When substitutional Li on the Ta site (Li_Ta) in theta-tantalum mononitride in #187 is calculated with r2SCAN (remark: not checked against measurements), the lowest principal value of the force dipole tensor (positive when it dilates the crystal) is -13.7 eV, the intermediate principal elastic dipole component (sign convention: positive = expansive) is -1.0 eV and the elastic dipole tensor, max. principal value (> 0 for expansion) is -1.0 eV.
We ran r2SCAN+rVV10 on MoO2Cl2 adsorbed on a full inhibitor layer of bis(dimethylamino)dimethylsilane (bound by SiMe2(NMe2)2 + H* → SiC4H12N* + C2H7N; 2.1 per nm²) on amorphous SiO2 with 4.1 OH per nm² (1.45 nm² cell) (remark: one patch of a glass that a learned potential made; the slab has a lower form) and found that its shortest Mo–N distance between the molecule and an inhibitor (Mo in the molecule, N in the inhibitor) is 2.38 angstrom, its height of the precursor's Mo relative to the undisturbed layer's topmost non-H atom is 2.0 angstrom and its sum of the Bader net atomic charges over the adsorbed molecule is -0.19 e.